HfCl4 sublimation (chain structure, space group P2/c, 2 formula units per primitive cell) was studied in PBE0-D4//rev-vdW-DF2 (remark: the same calculation in rev-vdW-DF2 missed its lab check on differences between like compounds), where its ΔE_sub (static, no vibrations) equals 91.5 kJ mol⁻¹, its sublimation enthalpy ΔH_sub at 298 K equals 86.7 kJ mol⁻¹ and its ΔE_disp (D4 part of the static sublimation energy) equals 64.9 kJ mol⁻¹.
the sublimation 1/3 Cu3(C5HF6N2)3(s) → CuC5F6HN2(g) (C5HF6N2 has SMILES FC(F)(F)c1cc(C(F)(F)F)[n-]n1) (molecular crystal, space group P-1, 2 formula units per primitive cell) was studied in PBE0-D4//rev-vdW-DF2 (remark: the same calculation in rev-vdW-DF2 missed its lab check on differences between like compounds), where its ΔE_sub (static, no vibrations) equals 295.6 kJ mol⁻¹ and its sublimation enthalpy ΔH_sub at 298 K equals 287.2 kJ mol⁻¹.